Calculated properties

At the WC level, Co6WTa (space group P4/mmm) shows a formation energy of -0.19 eV per atom.